Simulation summary

compound	system	theory	remark	result
SnSe₂ on ZrSe₂ (antiparallel heterobilayer, AbC AcB → AbC BaC sliding)	atomic planes listed from the bottom, A/B/C for anions, layers strained to share one in-plane unit cell	DFT (LDA)	not checked against measurements	lattice constant 3.740 Å; change in the electrostatic potential jump, upper minus lower vacuum -172.6 mV; half the magnitude of the change in 2D out-of-plane polarization on switching 0.764 pC/m; sliding barrier (out of AbC AcB stacking) 29.16 meV per unit cell; sliding barrier per area (out of AbC AcB stacking) 2.406 meV/Å²; sliding barrier (out of AbC BaC stacking) 4.80 meV per unit cell
bilayer of H-WSTe (Te-W-S from the bottom) on WSe2 sliding from AbA BaB to AbA CbC stacking	atomic planes listed from the bottom, A/B/C for anions, layers strained to share one in-plane unit cell	optB86b-vdW	not checked against measurements	lattice constant 3.320 Å; change in the electrostatic potential jump, upper minus lower vacuum 23.4 mV; half the magnitude of the change in 2D out-of-plane polarization on switching 0.103 pC/m
a 5-layer stack of MoS2 in AbA CaC BcB CaC AcA stacking	sites lettered from the bottom, anions in capitals	r2SCAN+rVV10	-	lattice constant a (taken from the isolated layer and kept fixed) 3.171 Å
stack of MoS2, MoS2 and WS2 (bottom to top) in AbA BcB CbC stacking	atomic planes listed from the bottom, A/B/C for anions, layers strained to share one in-plane unit cell	rev-vdW-DF2	not checked against measurements	lattice constant 3.166 Å; areal binding energy per interlayer interface 22.72 meV/Å^2; dipole potential step (upper vacuum relative to lower vacuum) -28.2 mV; out-of-plane dipole moment per unit area P_2D (positive upward) -0.250 pC/m
two-dimensional α-type In₂Se₃ monolayer	under +4% biaxial strain, relaxed from a polar initial structure, fourfold-coordinated metal at the bottom and sixfold-coordinated metal on top	r2SCAN+rVV10	not checked against measurements	lattice constant 4.192 Å; vertical distance between the topmost and bottommost atoms 6.55 Å; height of the middle anion above the metals' mean 0.441 Å; out-of-plane dipole moment per unit area P_2D (positive upward) -11.28 pC/m; electrostatic potential jump across the slab, top minus bottom vacuum -1.274 V; mean in-plane 2D stress (positive if tensile) 3.57 N/m
4-layer stack of InSe in AbbA CaaC AccA CaaC stacking	stacking listed bottom to top, anions in uppercase	optB86b-vdW	not checked against measurements	lattice constant a (taken from the isolated layer and kept fixed) 4.022 Å; areal binding energy per interlayer interface 18.61 meV/Å^2; dipole potential step (upper vacuum relative to lower vacuum) 5.8 mV; out-of-plane dipole moment per unit area P_2D (positive upward) 0.051 pC/m
stack of two antiparallel PtSe₂ monolayers slipping from the AbC AcB to the AbC BaC stacking sequence	out-of-plane pressure of 8 GPa, stacking labeled bottom to top, anions in uppercase	rev-vdW-DF2	not checked against measurements	lattice constant a (taken from the isolated layer and kept fixed) 3.713 Å; change in the electrostatic potential jump, upper minus lower vacuum -278.0 mV; half the magnitude of the change in 2D out-of-plane polarization on switching 1.231 pC/m; 2D stiffness coefficient C11 of a single layer 71.7 N/m; 2D stiffness coefficient C12 of a single layer 19.9 N/m
antiparallel bilayer of GaSe-type AlTe on InSe sliding from AbbA BaaB to AbbA CbbC stacking	atomic planes listed from the bottom, A/B/C for anions, layers strained to share one in-plane unit cell	DFT (LDA)	not checked against measurements	lattice constant 3.989 Å; change in the electrostatic potential jump, upper minus lower vacuum 28.2 mV; half the magnitude of the change in 2D out-of-plane polarization on switching 0.125 pC/m; sliding barrier (out of AbbA CbbC stacking) 21.29 meV per unit cell; sliding barrier per area (out of AbbA CbbC stacking) 1.545 meV/Å²; sliding barrier (out of AbbA BaaB stacking) 17.70 meV per unit cell
bilayer of WSSe (S-W-Se from the bottom) on MoSSe (Se-Mo-S from the bottom) sliding from AbA BaB to AbA CbC stacking	atomic planes listed from the bottom, A/B/C for anions, layers strained to share one in-plane unit cell	DFT (LDA)	not checked against measurements	lattice constant 3.186 Å; change in the electrostatic potential jump, upper minus lower vacuum 5.1 mV; half the magnitude of the change in 2D out-of-plane polarization on switching 0.023 pC/m; barrier to interlayer sliding (initial stacking AbA BaB) 25.55 meV per unit cell; barrier height per area ΔE/A for sliding out of AbA BaB stacking 2.906 meV/Å^2; energy barrier to leaving the AbA CbC stacking order by sliding 7.77 meV per unit cell
bilayer of H-MoSTe (S-Mo-Te from the bottom) on WSe2 sliding from AbA BcB to AbA CaC stacking	atomic planes listed from the bottom, A/B/C for anions, layers strained to share one in-plane unit cell	DFT (LDA)	not checked against measurements	lattice constant 3.271 Å; change in the electrostatic potential jump, upper minus lower vacuum 194.1 mV; half the magnitude of the change in 2D out-of-plane polarization on switching 0.859 pC/m; sliding barrier (out of AbA BcB stacking) 29.01 meV per unit cell; sliding barrier per area (out of AbA BcB stacking) 3.130 meV/Å²; barrier to interlayer sliding (initial stacking AbA CaC) 14.94 meV per unit cell
In₂S₃ analogue of monolayer α-In₂Se₃	under -1% biaxial strain, relaxed from a polar initial structure, fourfold-coordinated metal at the bottom and sixfold-coordinated metal on top	r2SCAN+rVV10	not checked against measurements; another form is lower than the polar one	lattice constant 3.831 Å; vertical distance between the topmost and bottommost atoms 6.41 Å; height of the middle anion above the metals' mean 0.371 Å; out-of-plane dipole moment per unit area P_2D (positive upward) -14.67 pC/m; electrostatic potential jump across the slab, top minus bottom vacuum -1.657 V; mean in-plane 2D stress (positive if tensile) -1.25 N/m
AbA/BaB/AbA/BaB-stacked 4-layer MoSe₂	stacking listed bottom to top, anions in uppercase	DFT (LDA)	not checked against measurements	lattice constant a (taken from the isolated layer and kept fixed) 3.244 Å; dipole potential step (upper vacuum relative to lower vacuum) 0.0 mV; out-of-plane dipole moment per unit area P_2D (positive upward) 0.000 pC/m
stack of α-In2Se3-type Ga2Se3 (fourfold side up), α-In2Se3-type Ga2Se3 (fourfold side up) and α-In2Se3-type Ga2Se3 (fourfold side down) (bottom to top) in AcBbA BaCcB CaAbC stacking	stacking listed bottom to top, anions in uppercase	r2SCAN+rVV10	not checked against measurements	lattice constant a (taken from the isolated layer and kept fixed) 3.776 Å; magnitude of the electrostatic potential step across a lone α-In2Se3-type Ga2Se3 layer on this lattice 1.285 V
5-layer stack of BN in Ab Ca Ab Ca Ac stacking	stacking listed bottom to top, anions in uppercase	rev-vdW-DF2	not checked against measurements	lattice constant a (taken from the isolated layer and kept fixed) 2.509 Å; areal binding energy per interlayer interface 21.30 meV/Å^2; dipole potential step (upper vacuum relative to lower vacuum) -138.2 mV; out-of-plane dipole moment per unit area P_2D (positive upward) -1.224 pC/m
a 4-layer stack of WS2 in AbA BcB CaC AbA stacking	sites lettered from the bottom, anions in capitals	optB86b-vdW	not checked against measurements	lattice constant a (taken from the isolated layer and kept fixed) 3.168 Å; areal binding energy per interlayer interface 25.06 meV/Å^2; dipole potential step (upper vacuum relative to lower vacuum) -172.9 mV; out-of-plane dipole moment per unit area P_2D (positive upward) -1.531 pC/m
monolayer SnS₂ on monolayer GaS in parallel alignment, on sliding from AbbA BcA to AbbA CaB registry	atomic planes listed from the bottom, A/B/C for anions, layers strained to share one in-plane unit cell	rev-vdW-DF2	not checked against measurements	lattice constant 3.635 Å; change in the electrostatic potential jump, upper minus lower vacuum 54.6 mV; half the magnitude of the change in 2D out-of-plane polarization on switching 0.242 pC/m